At the GW (G₀W₀@r2SCAN) level, Ge3Si [P-4m2] shows a calculated direct band gap of 1.28 eV, a quasiparticle renormalization factor Z at the VBM of 0.78, a Z factor at the conduction band edge of 0.79, a calculated fundamental gap including spin–orbit effects of 0.96 eV and a calculated smallest same-k valence-to-conduction gap with SOC of 1.20 eV.

At the r²SCAN level, RbSO4F [P-1] shows a slope of Eg versus pressure of -9.6 meV/GPa, a calculated ∂Eg/∂(ln V) of 0.17 eV, a calculated direct band gap deformation potential ∂Eg,dir/∂ln V of 0.19 eV and a bulk modulus (K) of 18.0 GPa.

According to r2SCAN+rVV10, Rb3NpSe4 [P2/c] has a largest sphere-integrated spin magnetic moment of 2.67 μB.

At the r²SCAN level, Y2Ti4Al3N3 [C2/c] shows an average Bader volume of Y of 14.8 Å³, an average Bader volume of Ti of 10.5 Å³, an average Bader volume of Al of 22.9 Å³ and an average Bader volume of N of 12.6 Å³.

According to r2SCAN+rVV10, Sr3Zn2Bi4 [C2/m] has a DOS at EF of 0.17 per eV per atom.

At the r2SCAN+U level, NiFe(PO4)2 [R3] shows an average Bader volume of Ni of 9.3 Å³, an average Bader volume of Fe of 7.5 Å³, an average Bader volume of P of 2.8 Å³ and an average Bader volume of O of 14.8 Å³.

At the r²SCAN level, Hf2Pd9Pt [P4/mmm] shows an average Hf Bader charge of 1.85 e, an average Pd Bader charge of -0.38 e and an average Pt Bader charge of -0.31 e.

At the r2SCAN+rVV10 level, K2SiSe3 [C2/m] shows a calculated E_gap of 2.2 eV.

According to r²SCAN, Li2WSiN4 [I-4] has a density-of-states mass of conduction electrons of 0.95 m_0, a Nc at room temperature of 2.3e+19 per cm³, a splitting between the lowest and second-lowest conduction bands of 0.83 eV, an effective mass of a hole (m*h) of 2.1 m_0, a mdh* of 7.3 m_0 and an effective DOS Nv (T = 300 K) of 5e+20 per cm³.

According to r²SCAN, Fe2NbIn [P4/mmm] has a nearest-neighbour Fe–In distance of 2.71 Å and a nearest-neighbour Fe–Nb distance of 2.71 Å.

According to r2SCAN+rVV10, Y4AsTe2S [P2/m] has an average Bader volume of Y of 16.3 Å³, an average Bader volume of As of 33.1 Å³, an average Bader volume of Te of 39.4 Å³ and an average Bader volume of S of 28.6 Å³.

According to r²SCAN, Sr2Pt7Ga12 [P-6] has a nearest-neighbour Pt–Ga distance of 2.53 Å, a nearest-neighbour Sr–Ga distance of 3.20 Å and a nearest-neighbour Sr–Pt distance of 3.24 Å.

At the r2SCAN shifted to the HSE06 gap level, BaCuP [I41md] shows a refractive index at 589 nm (E ⊥ c) of 3.98 and a real part of the refractive index for E ∥ c at 589 nm of 5.12.

At the r²SCAN level, ZrCoSn [P-62m] shows a largest sphere-integrated spin magnetic moment of 1.33 μB, a mean spin splitting ⟨ΔEs⟩ of the filled bands (topmost 1 eV) of 0.010 eV, a mean spin-splitting energy over the first 1 eV of the unoccupied bands of 0.015 eV, a highest degree of spin polarisation of an electric current of 0.0 % and a total energy of the lowest non-AM ordering minus that of the lowest AM ordering of 30 meV per magnetic atom.

According to r2SCAN+U, Tl3ZnMn2F9 [P-3m1] has an electron effective mass in the ab plane of 0.50 m_0 and an effective mass of electrons along the crystallographic c axis of 0.49 m_0.

At the r²SCAN level, NaPtPb2 [Cmcm] shows an average Na Bader charge of 0.83 e, an average Pt Bader charge of -1.11 e and an average Pb Bader charge of 0.14 e.